DFT results

Calculations on a F–Al defect pair (F_i–Al_Ga) in IGZO (InGaZnO4) (#10) (ordered cations, spin moment of 1 μB in the 0 charge state and 0 μB in the -1 charge state) with DD-r²SCAN yield a (-1/0) defect level above the top of the valence band of 1.63 eV and a (-1/0) defect level below the bottom of the conduction band of 2.46 eV.
Calculations on the net reaction W(CH3)6(gas) + 6 H2O2(gas) → W(solid) + 6 CO2(gas) + 15 H2(gas) with optB88-vdW//rev-vdW-DF2 (remark: this method missed its lab check, putting depositions too far uphill) yield a ΔE_elec of reaction of -16.14 eV, a Gibbs reaction energy at 200 °C, all gases at 1 bar each of -26.42 eV, a Gibbs reaction energy at 300 °C, all gases at 1 bar each of -28.02 eV and a Gibbs reaction energy at 400 °C, all gases at 1 bar each of -29.63 eV.
Calculations on an In atom (neighbours O at 2.12, 2.13, 2.15 and 2.18 Å; H at 1.79 Å; nearest metal Zn at 3.09 Å; 1.79 Å from the defect) at an O vacancy holding one H (charge +1; as H on metal; the missing O was bonded to 2 In and 1 Zn; nearest metals Zn at 1.8 Å, In at 2.1 Å, In at 2.6 Å, In at 3.7 Å and Zn at 3.8 Å) in amorphous In-Zn oxide (In:Zn = 2:1) with DFT-r2SCAN (remark: not checked against measurements; a learned potential made the glass; includes a lasting rearrangement of the glass; without the cell's charged background, about 0.2 eV higher per unit of positive charge; with the core hole its sign may differ) yield an initial-state indium 1s core-electron binding energy minus its mean value in the film without defects of 0.38 eV and a defect-induced initial-state shift in the In 1s binding energy of the same atom of 0.33 eV.
Calculations on Al-site Au in alpha-alumina (charge -1, spin 1/2, about C1 symmetry, nucleus: O with 3 Al at 1.78 to 1.90 Å and 1 Au at 2.42 Å, 2.42 Å from the atom with the most spin) with DFT-HSE06 yield a principal component of A(¹⁷O) with the smallest absolute value of 6.35 MHz, a ¹⁷O A-tensor eigenvalue of intermediate magnitude of 6.38 MHz, an oxygen-17 hyperfine interaction tensor eigenvalue farthest from zero of 8.11 MHz and a core spin-polarisation contribution to A_iso(¹⁷O) of -0.86 MHz.
With r²SCAN+rVV10, we obtain for the reaction O-H* + PCl3 → O-PCl2* + HCl (first ligand exchange) on hydroxylated monoclinic HfO2(-111), with 2.3 terminal OH and 2.3 bridging OH per nm² (1.31 nm² cell) (remark: this method missed its lab check on barriers; the barrier may be largely the molecule's release from another site; the saddle covers only part of the step) an energy barrier relative to the adsorbed reactants of 0.65 eV, a ΔE‡ relative to separated reactants of -0.28 eV and an overall ΔE‡ including the desorption step (greatest rise from any state to any that follows it) of 1.09 eV.
With ωB97X-D3(BJ), we obtain for the reactant complex of the gas-phase ligand exchange Sb(N(CH3)2)3 + BH3 → SbH(N(CH3)2)2 + BH2N(CH3)2 (singlet) a Sb-N internuclear distance for the bond broken in going from reactants to products of 2.15 Å, a Mayer bond order of the Sb–N bond broken in the reaction of 0.64, a B-H internuclear distance for the bond broken in going from reactants to products of 1.23 Å, a Mayer bond order of the B–H bond broken in the reaction of 0.90, a Sb–H separation for the bond created by the reaction of 2.66 Å and a Sb-H Mayer bond order (bond formed by the reaction) of 0.06.
With DFT-r2SCAN, we obtain for Ti-doped GaAs (F-43m, 6.9×10²⁰ cm⁻³, 3.12% of Ga sites substituted) (neutral dopant in a -42m configuration, repeated periodically, cell clamped at the dopant-free r2SCAN lattice, SO coupling ignored) (remark: not checked against measurements; another form is close in energy, and other methods may prefer it; one dopant per cell can't show mixed charge states) a number of free carriers per dopant atom in the host bands of 0.00.
With DFT-r2SCAN, we obtain for an O atom (bonded to 4 Zn; 3.19 Å from the defect) at an O vacancy holding one H (charge -1; as H on metal; the missing O was bonded to 2 In and 2 Zn; nearest metals Zn at 2.0 Å, In at 2.0 Å, Zn at 2.2 Å, In at 2.4 Å and Zn at 3.1 Å) in amorphous InGaZnO_x (In/Ga/Zn molar ratio 5/1/6) (remark: such values missed their lab check; a learned potential made the glass; it may ionize in a larger cell; metals trap two of the electrons, and in HSE06 such forms are almost never as stable as charge +1; the sign means little, as η is near 1) a C_Q (e²qQ/h) of ¹⁷O of 2.16 MHz and a quadrupole asymmetry parameter η of 0.96.
Calculations on a neutral Ga atom on Si's site in Si(001)-(2×1):H (slab area 2.36 nm² per cell) with HSE06-D3(BJ)//r²SCAN+rVV10 (remark: its electronic state is in doubt; its k-points omit Γ, so the gap may be too wide) yield a calculated gap of the thin slab with its surface states (with Ga in the third atomic layer (under a dimer row)) of 0.21 eV, a highest occupied level of the slab (with Ga in the third atomic layer (under a dimer row), relative to vacuum) of -5.37 eV, a lowest unoccupied level of the slab (with Ga in the third atomic layer (under a dimer row), relative to vacuum) of -5.15 eV, a calculated gap of the thin slab with its surface states (with Ga in the fourth atomic layer (under a dimer row)) of 0.17 eV, a highest occupied level of the slab (with Ga in the fourth atomic layer (under a dimer row), relative to vacuum) of -5.27 eV and a lowest unoccupied level of the slab (with Ga in the fourth atomic layer (under a dimer row), relative to vacuum) of -5.09 eV.
Calculations on the bond scission of adsorbed POF3 that gives PF2O* and F* on rhodium (100) with harmonic transition-state theory on RPBE//rev-vdW-DF2 (remark: the reactant is unbound in this method, so this means little) yield a log10 k_fwd (s⁻¹) at 200 °C of 10.5, a log10 k_fwd (s⁻¹) at 300 °C of 11.0 and a log10 k_fwd (s⁻¹) at 400 °C of 11.3.
With DFT-PBEsol, we obtain for Ti diffusion along the coincidence interface of Cu(111) with bcc Ta(110) (heterointerface cell of 14:10 surface cells at 10.2°, Ta lattice strained to fit by 3.1% and -2.7%) (remark: the same calculation in r2SCAN missed its lab check; an idealized interface) a diffusion barrier of the Ti_CuV_Cu pair along [-101] of 1.08 eV and a diffusion barrier of the Ti_CuV_Cu pair along [1-21] of 1.08 eV.
Calculations on a Ga atom (with a share of the trapped electrons; neighbours O at 1.89, 2.03, 2.04 and 2.10 Å; nearest metal Ga at 2.42 Å; 3.63 Å from the defect) at an O vacancy holding one H (charge -1; as H on metal; the missing O was bonded to 3 Ga; nearest metals Ga at 1.9 Å, Ga at 2.0 Å, Ga at 2.2 Å, Ga at 3.0 Å and Ga at 3.2 Å) in amorphous Ga2O3 with DFT-r2SCAN (remark: a learned potential made the glass; metals trap two of the electrons) yield a number of s electrons gained within the atom's sphere on introducing the defect of 0.10.